Calculated properties

adsorbate-free cubic-phase TaN(100) with structural distortion, N atom (bonded to 2 C and Hf) of intact adsorbed Hf(NMe2)4, surface coverage 0.65 nm⁻² / PBEsol ΔSCF on r2SCAN+rVV10 geometries (remark: not checked against measurements; the thin slab distorts; the surface is metastable, as it has a lower form; the slab is probably too thin, so it may be 0.4 eV off; the hole is probably overscreened in this small cell; a charge-transfer final state, so the main line may lie higher) / BE(N 1s) + Φ(adsorbate-free surface) − BE(N 1s, N bonded to 2 C and Hf in Hf(NMe2)4 gas): -0.46 eV